Task: estimate the r2SCAN result for the (11-20) surface of Lu6FeSb2 [P-62m, No. 189] (Lu termination above 2 Lu).
Answer: work function 3.13 eV

Q: What does r2SCAN give for gamma-tellurium dioxide?
A: The energy of formation is -1.06 eV per atom.
As measured, TeO2 (P41212) has a formation enthalpy of -77.69 kcal/mol (298 K).

Task: estimate the r2SCAN result for the (100) surface of RbY3F10 [Fm-3m, No. 225] (Y termination above a half layer of Rb and 4 F).
Answer: outer atoms move out from slab middle (Y) -1.11 Å

Q: What does r2SCAN+rVV10 give for uranyl selenite [P2_1/m, No. 11]?
A: The exfoliation energy is 27.0 meV/Å², the exfoliation energy is 76 meV/atom and the layer ionisation energy is 7.56 eV.